DFT results

[ωB97M-V/SMD//B3LYP-D4 with no outer waters] aqueous [Al(NH2OH)(H2O)5]³⁺, octahedral, singlet, ligand bound by 1 O on N, protonated at amine N; ligand, in any protonation state: hydroxylamine: Wiberg bond order from Al to the ligand's O on N = 0.49, lowest Wiberg bond order from Al to water = 0.35, highest Wiberg bond order from Al to water = 0.37